First-principles data

When zinc metastannate [P4/mbm] is calculated with rigid-ion Morse (force field), the frequency of the lowest Γ-point optical mode (negative values denote imaginary frequencies) is -151.8 cm-1.